Calculated properties

| Crystal | Case | Theory | Remark | Result |
|---|---|---|---|---|
| Ru (0001), bare | reaction TiBr4 → TiBr3* + Br* at a full inhibitor layer of (dimethylamino)trimethylsilane (bound by SiMe3(NMe2) → SiC5H14N* + ½ H2; 1.9 per nm²), less one molecule per cell,, 1.57 nm² cell | r2SCAN+rVV10 | an unconfirmed saddle; the inhibitors move aside, over an unknown barrier | Bader charge of the reacting Ti atom at the transition state 1.49 e; Bader charge of the reacting Br atom at the transition state -0.49 e |
| bare TiN(100) | reaction Co(CO)3(NO) → Co(CO)3* + NO* at a full inhibitor layer of butanethiol (bound by BuSH → C4H9S* + ½ H2; 5.6 per nm²), 1.78 nm² cell | r2SCAN+rVV10 | other bonds change too; the inhibitors move aside, over an unknown barrier; the reference layer relaxed to a lower form | Bader charge of the reacting Ti atom at the transition state 1.96 e; Bader charge of the reacting Co atom at the transition state 0.73 e; Bader charge of the reacting N atom at the transition state -0.57 e |
| bare TiC(100) | reaction Ru(tmm)(CO)3 → Ru(tmm)(CO)2* + CO* (Ru(tmm)(CO)3 = tricarbonyl(trimethylenemethane)ruthenium) at a full inhibitor layer of butanethiol (bound by BuSH → C4H9S* + H*; 2.5 per nm²), less one molecule per cell,, 1.21 nm² cell | r2SCAN+rVV10 | - | Bader charge of the reacting Ti atom at the transition state 1.76 e; Bader charge of the reacting Ru atom at the transition state 0.70 e |